First-principles data

- BaSnGe (space group P3m1): HSE06 computed bandgap energy 0.07 eV
- Na2Pd(SO4)2 (space group P-1): r2SCAN computed bandgap energy 2.11 eV